Simulation summary

Calculations on intermetallic TiMn₂Ga₃ [Cmmm] with r2SCAN meta-GGA yield a magnetic moment of 0.00 Bohr magnetons per atom. Calculations on Cs4 Cu1 K2 O8 Si2 [P4₂/mnm] with r2SCAN meta-GGA yield a magnetic moment of 0.06 Bohr magnetons per atom. With r2SCAN+rVV10, we obtain for Li(O2)4 [P2/m] a magnetic moment of 0.00 Bohr magnetons per atom. Calculations on the barium manganese thorium selenide Ba₂MnThSe₅ [Cmc2₁] with r2SCAN+rVV10 yield a magnetic moment of 0.00 Bohr magnetons per atom. With r2SCAN+U, we obtain for SrMnGe2O6 [C2/c] a magnetic moment of 0.00 Bohr magnetons per atom. Calculations on intermetallic CoNiZn₂ [I4/mmm] with r2SCAN meta-GGA yield a magnetic moment of 0.00 Bohr magnetons per atom. With r2SCAN meta-GGA, we obtain for intermetallic TiVPd [P4/nmm] a magnetic moment of 0.00 Bohr magnetons per atom. Calculations on the thallium iron chloride TlFeCl₃ [C2/c] with r2SCAN+U+rVV10 yield a magnetic moment of 0.00 Bohr magnetons per atom. With r2SCAN+rVV10, we obtain for the cesium cadmium plutonium telluride CsCdPuTe₃ [Cmcm] a magnetic moment of 0.83 Bohr magnetons per atom. With r2SCAN meta-GGA, we obtain for the scandium americium tantalum oxide ScAm₂TaO₇ [Imma] a magnetic moment of 1.09 Bohr magnetons per atom. With r2SCAN meta-GGA, we obtain for intermetallic Ni₁₃Pd₂ [P-1] a magnetic moment of 0.68 Bohr magnetons per atom. With r2SCAN+rVV10, we obtain for the potassium platinum protactinium telluride KPtPaTe₃ [Cmcm] a magnetic moment of 0.00 Bohr magnetons per atom. Calculations on Cr2 Ge1 O8 Sn1 [C2/m] with r2SCAN+U yield a magnetic moment of 0.33 Bohr magnetons per atom. Calculations on Pu2ClF6 [Immm] with r2SCAN+U yield a magnetic moment of 1.00 Bohr magnetons per atom. With r2SCAN+U, we obtain for ZrTaVO6 [P42nm] a magnetic moment of 0.00 Bohr magnetons per atom. Calculations on Fe8Zn [I4/mmm] with r2SCAN meta-GGA yield a magnetic moment of 2.34 Bohr magnetons per atom.